Simulation summary

LDA predicts that NbCu2CoAl2 intermetallic (Pmma, No. 51) (-2% [010] uniaxial strain) has a calculated E_g of 0.0 eV.
CHGNet 0.3.0 (machine-learned potential) predicts that cesium indium iodide (CsInI3) (R-3, No. 148) (biaxially strained by -0.75% in the (0001) plane) has an average volume per atom of 51 Å³ per atom.
N12 predicts that ZrSeS (P-4m2, No. 115) (+0.5% [100] uniaxial strain) has an average volume per atom of 24 Å³ per atom.
PBEsol gives K3AsP2 (C2/c, No. 15) (+1.6% [100] uniaxial strain) an average volume per atom of 32 Å³ per atom.
vdW-DF-cx gives C5H4N2O3S2 (P-1) a calculated E_g of 2.3 eV.
SevenNet-0 (machine-learned potential) predicts that TiNbCo2Si4 (P-4m2) has a formation energy from the elements of -0.4 eV/atom.
r²SCAN gives lithium gallium manganese oxide (LiGaMn2O6) (R3, No. 146) (spin polarisation off) an average volume per atom of 9 Å³ per atom.
PET-MAD-S 1.6 (machine-learned potential) predicts that yttrium lutetium aluminum oxide (YLuAl2O6) (P-3m1, No. 164) (-1% [1-100] uniaxial strain) has a ΔE vs. the undeformed cell of 0.620 meV atom⁻¹ and an applied uniaxial stress (σ > 0 for tension) of -1.760 GPa.
r²SCAN gives Ca2Co2SiN (Immm, No. 71) a maximum first-shell bond length around silicon of 2.254 Å.
HSE06 gives Sr2W3O8 (C2/m) (-2.4% biaxial strain in the (010) plane) (remark: doubtful) a calculated E_g of 0.2 eV.
PET-OMAD-S (machine-learned potential) gives Ca2Ag intermetallic (Pnma, No. 62) a bulk modulus B of 25 GPa.
WC gives calcium manganese antimonide (CaMnSb2) (P4/nmm, No. 129) (remark: doubtful: it includes the strain energy of another functional's geometry) a formation energy from the elements of -0.4 eV/atom.
HSE06 predicts that ordered CdSe0.5Te0.5 (Cm, No. 8) (lattice fixed to that of Sn2SeTe) has a calculated direct gap E_g,dir of 1.433 eV.
r²SCAN gives KCdCO3F (P-6m2) (at 3 GPa) (remark: doubtful) a hole effective mass m_h* harmonically averaged over directions of 6.408 m_0.
LDA predicts that ordered Rb2Te0.5S0.5Se2 (Cm, No. 8) (ε_biax = +2.4% in the (100) plane, all other strains zero) has a calculated direct gap E_g,dir of 0.770 eV.
HSE06 gives TiSiGe (Amm2) a DOS near E_F (about ±0.2 eV) of 0.176 states/eV per atom.
revTPSS predicts that CoCu3C6N6 (P-31m, No. 162) (lattice fixed to that of CoAg3C6N6) has an effective mass of electrons of 2.40 m_0.
HSE06 predicts that Nb4Ti4Ru4Al3Ga (P-43m) has a maximum atom-resolved spin moment of 1.270 μ_B.
r²SCAN predicts that ordered Mo0.5W0.5Ir2Si (P4/mmm, No. 123) has a calculated E_g of 0.0 eV.
BEEF-vdW gives PbHgZn2Te4 (P3m1) an average volume per atom of 37 Å³ per atom.
SevenNet-l3i5+D3(BJ) (machine-learned potential) predicts that HfP2O6F2 (P-3m1) has a formation energy from the elements of -2.8 eV/atom.
PBEsol predicts that ordered Ga1.5In0.5NAs (Pm, No. 6) has a formation energy from the elements of -0.2 eV/atom.
HSE06 predicts that Cu2CoSnS4 (Fmm2) (-3% uniaxial strain along [010]) has a maximum atom-resolved spin moment of 2.399 μ_B.
PBEsol gives titanium scandium bromide (TiScBr6) (R-3, No. 148) a calculated E_g of 0.0 eV.
optB88-vdW gives Cu2HgSiS2TeSe (P1, No. 1) a calculated E_g of 0.4 eV.
PBEsol predicts that Cs2ScAlC4O12 (P-1, No. 2) has a formation energy from the elements of -2.1 eV/atom.
PET-OMAD-S+D3(BJ) (machine-learned potential) gives Ru2GeSi (P21) (+2.4% biaxial strain in the (010) plane) a ΔE vs. the undeformed cell of 12.73 meV atom⁻¹ and a mean in-plane stress σ_∥ (positive = tensile) of 6.406 GPa.
r²SCAN predicts that SrCaCuO2F2 (Cmcm, No. 63) has an average volume per atom of 13 Å³ per atom.
LDA gives Zr3Pd4In2 intermetallic (P-3m1, No. 164) (under an applied pressure of 9 GPa) a DOS near E_F (about ±0.2 eV) of 0.522 states/eV per atom.
TM predicts that Mn4Fe3Ni (Fmmm) has a DOS near E_F (about ±0.2 eV) of 1.279 states/eV per atom, a spin polarisation near the Fermi level of 25.03 % and a maximum atom-resolved spin moment of 2.385 μ_B.
MS0 gives Na4Al3Ge (Pmm2) a calculated E_g of 0.0 eV.
HSE06+D3 gives HgInTeI (P3m1, No. 156) (biaxially strained by +0.8% in the (0001) plane) an effective mass of electrons of 0.14 m_0.